DFT results

HISS gives the point defect Ga_Ge in Ge2 Lu2 Mg1 (P4/mbm, tetragonal) (substituted fraction x = 1/12) a density of states within about 0.4 eV of the Fermi level of 0.225 states/eV per atom.
MS-B86bl predicts that the point defect Sn_Al (3-fold site) in Al1 Ba2 (P-62m, hexagonal) (doped with 16.7% tin) has a density of states within about 0.4 eV of the Fermi level of 1.106 states/eV per atom.
HISS predicts that the neutral point defect N_C (site 1 of 2) in C1 N1 Ti2 (P-1, triclinic) (24 atoms per supercell) has a density of states within about 0.4 eV of the Fermi level of 0.259 states/eV per atom.
r2SCAN+SOC gives Pd10ZnAg (C2/m) a density of states within about 0.4 eV of the Fermi level of 1.206 states/eV per atom and an energy of mixing from Pd5Zn and Pd5Ag in the C2/m structure of -3.154 meV/atom.
PBEsol gives a neutral Sb vacancy (4-fold site) in Ca3Ni2Zn2Sb4 (P-3m1) (33-atom cell) a density of states within about 0.4 eV of the Fermi level of 0.492 states/eV per atom.
HSE06 predicts that As3 La6 Se2 Te1 (P-1, triclinic) has a density of states within about 0.4 eV of the Fermi level of 0.329 states/eV per atom.
r2SCAN predicts that the point defect Pb_As (site 2 of 3) in As4 La2 Rh3 V1 (C222, orthorhombic) (substituted fraction x = 1/12) has a density of states within about 0.4 eV of the Fermi level of 0.486 states/eV per atom, a spin polarisation near the Fermi level of 7.91 %, a net spin moment of the cell of 7.119 μB and a largest spin moment on one atom of 2.251 μB.
HSEsol gives the point defect Si_C in Al1 C1 Ti3 (Cmcm, orthorhombic) (substituted fraction x = 1/6) a density of states within about 0.4 eV of the Fermi level of 0.459 states/eV per atom.
r2SCAN gives the point defect C_N in Hf6 N1 O1 (R-3, rhombohedral) (substituted fraction x = 1/4) a density of states within about 0.4 eV of the Fermi level of 0.511 states/eV per atom.
OFR2 gives a neutral Pt-on-Ru antisite in RuPt (R-3m) (32-atom cell) a density of states within about 0.4 eV of the Fermi level of 1.306 states/eV per atom.
r2SCAN predicts that the point defect Sc_Ti in ordered Hf0.75Ti0.25Al2 (R3m, rhombohedral) (substituted fraction x = 1/4) has a density of states within about 0.4 eV of the Fermi level of 0.354 states/eV per atom.
BEEF-vdW gives Sr4Zn3Ga (Pmm2) a density of states within about 0.4 eV of the Fermi level of 0.824 states/eV per atom.
r2SCAN predicts that the neutral point defect V_W in Al1 Mo1 Ti1 W1 (F-43m, cubic) (32 atoms per supercell) has a density of states within about 0.4 eV of the Fermi level of 0.737 states/eV per atom.
r2SCAN gives the point defect Au_Si in Heusler MnCo2Si (doped with 12.5% gold) a density of states within about 0.4 eV of the Fermi level of 0.427 states/eV per atom, a spin polarisation near the Fermi level of 17.40 %, a net spin moment of the cell of 41.22 μB and a largest spin moment on one atom of 3.304 μB.
SCAN+rVV10 gives B6C (R-3m) a density of states within about 0.4 eV of the Fermi level of 0.154 states/eV per atom.
mBEEF gives the point defect W_Ta in C1 Sb2 Ta2 (R-3m, rhombohedral) (substituted fraction x = 1/14) a density of states within about 0.4 eV of the Fermi level of 0.427 states/eV per atom.
r2SCAN+SOC gives Ag1 Ba2 (P-3m1, trigonal) a density of states within about 0.4 eV of the Fermi level of 1.016 states/eV per atom.
HSE06 predicts that Al3 La1 O12 Sr3 Ta1 (Amm2, orthorhombic) has a density of states within about 0.4 eV of the Fermi level of 0.308 states/eV per atom.
r2SCAN predicts that Mn substituting for Hf (site 1 of 3) in HfTaC2 (P3m1) (1 in 9) (remark: doubtful: the run may have ended in a false, metastable or unconverged electronic or spin state) has a density of states within about 0.4 eV of the Fermi level of 0.276 states/eV per atom, a spin polarisation near the Fermi level of 0.53 %, a net spin moment of the cell of 0.260 μB and a largest spin moment on one atom of 0.230 μB.
HISS predicts that Fe substituting for Ta in TaSi2 (P3212) (1 in 9) has a density of states within about 0.4 eV of the Fermi level of 0.196 states/eV per atom.
r2SCAN+SOC predicts that B substituting for C in ZrTiCSe (P63mc) (1 in 8) has a density of states within about 0.4 eV of the Fermi level of 0.277 states/eV per atom.
r2SCAN+rVV10 predicts that Ca2 La1 N2 (C2/m, monoclinic) has a density of states within about 0.4 eV of the Fermi level of 0.174 states/eV per atom.
HSE06 predicts that Hf substituting for Ti (site 1 of 3) in TaTi5C4Si2 (P-3m1) (1 in 20) has a density of states within about 0.4 eV of the Fermi level of 0.258 states/eV per atom.
AM05 predicts that Al1 Rh5 Ta2 (Fmm2, orthorhombic) (dopants close together) has a density of states within about 0.4 eV of the Fermi level of 0.397 states/eV per atom.